DFT results

In2Te5 in I4/m by DFT-LDA => lowest ω_opt(Γ) (< 0 if imaginary) 41.50 cm⁻¹
W2LaSiGeC in P4mm by HISS+SOC => electronic DOS in a window of about ±0.4 eV centered on the Fermi energy 0.255 states/eV per atom, alloy formation enthalpy from the P4/mmm parent compounds LaW2Si2C and LaW2Ge2C -8.425 meV/atom
zinc blende CdS, +1% biaxial strain in (110), no Poisson relaxation by r2SCAN meta-GGA => strain-induced change in total energy 1.686 meV/atom, direction-averaged in-plane stress σip (positive for tension) 1.322 GPa
As4Se3Te3 in Cm by r2SCAN+D3(BJ) => volume per atom 25.8 Å3/atom
ZrHf4 in I4/m by DFT (PBEsol) => electrical resistivity at 300 K 40.6 μΩ cm
BiSb3S2Te4 in R3m by r2SCAN+D3(BJ) => lowest ω_opt(Γ) (< 0 if imaginary) 11.02 cm⁻¹
Al2MgSe4 in Cccm by MACE-MPA-0 (machine-learned potential) => volume per atom 24.3 Å3/atom
Ti6CSb in R-3 by HSE06 hybrid DFT => ΔEf -0.50 eV/atom
Al3ScN4 in P3m1, (0001) plane strained biaxially by +1% by HSE06 hybrid DFT => calculated Eg^dir 4.291 eV
PoO2 in Fm-3m, (001) plane strained biaxially by +3% by HISS+SOC (remark: without LO-TO splitting) => top zone-centre optical mode 493 cm⁻¹
SrPtCuZn in R3m, +0.8% uniaxial strain along [1-100] by DFT (PBEsol) (remark: without LO-TO splitting) => top zone-centre optical mode 228 cm⁻¹
Zn2Cu2CaB in P4/mmm by OFR2 => electronic DOS in a window of about ±0.2 eV centered on the Fermi energy 0.254 states/eV per atom
Mn3Ti2Gd in P4/mmm by DFT (PBEsol) (remark: not the ground state) => bulk elastic modulus 120 GPa
GaAl2BAs4 in P3m1 by r2SCAN+D3(BJ) => calculated bandgap energy 0.37 eV
Al3N2As in P3m1 by DFT-LDA => volume per atom 13.3 Å3/atom
Cu2BaO2 in I41/amd, shear strain of +1.5% between the [100] and [001] directions by rigid-ion Morse (force field) (remark: doubtful: it relaxed to a cell whose proportions differ from the given one's by over 8%) => strain-induced change in total energy 0.170 meV/atom, shearing stress 0.224 GPa
AgBC4P2N2 in Cmm2 by AM05 => ⟨ε∞⟩ 3.205, directionally averaged long-wavelength refractive index 1.790
Tl4Sr2BaO9 in R32 by r2SCAN meta-GGA => electron effective mass m* 0.31 m_e
RbGeH3 in P21/m by HISS => calculated bandgap energy 3.42 eV
Hg2SeTe in R3m, +4.5% biaxial strain in the (11-20) plane, other dimensions held by DFT (PBEsol) (remark: without LO-TO splitting) => top zone-centre optical mode 143 cm⁻¹
SnHgSr in P63mc by DFT (PBEsol) => lowest ω_opt(Γ) (< 0 if imaginary) 52.39 cm⁻¹
NiTa in P4/nmm by DFT (PBEsol) => elastic Debye temperature θD 343.0 K
AuAgCa2 in Fm-3m by r2SCAN meta-GGA => elastic stiffness coefficient c44 21.89 GPa, Poisson's ratio νH in the Hill approximation 0.321, polycrystalline longitudinal sound velocity 3.349 km/s, transverse wave speed cT in a polycrystalline solid 1.719 km/s, elastic Debye temperature θD 198.2 K
YCsS2 in R-3m by DFT (PBEsol) => ΔEf -1.92 eV/atom
HfBa2S2Se2 in I4/mmm, +2.4% biaxial strain in (001), no Poisson relaxation by DD-r2SCANH => calculated bandgap energy 1.87 eV
Mo5Ta3 in Fmmm by EAM (force field) (remark: without LO-TO splitting) => top zone-centre optical mode 265 cm⁻¹
davemaoite (CaSiO3) in Pm-3m, (110) plane strained biaxially by +1.5% by DFT-LDA => strain-induced change in total energy 6.548 meV/atom, direction-averaged in-plane stress σip (positive for tension) 8.081 GPa
CuLu2O4 in Cmce, at the lattice parameters of La2CuO4 by DFT (PBEsol) => mean NN distance 2.062 Å, mean Lu-site bond distance (CN = 8) 2.615 Å
Na4Rb3CsSe2Te2 in I4mm by r2SCAN meta-GGA => ρ 3.537 g/cm^3, mean NN distance 3.227 Å, a 7.148 Å, c lattice constant 16.43 Å, average distance from Rb to its 9 nearest neighbors 3.784 Å, average distance from Cs to its 9 nearest neighbors 3.732 Å
Li2TaNb5O16 in P1 by HSE06 hybrid DFT => calculated Eg^dir 4.523 eV
Mo4C3Si in Pmm2 by optB88-vdW => ΔEf 0.03 eV/atom
Ba2SnNbO6 in Fm-3m by r2SCAN meta-GGA => ΔEf -2.76 eV/atom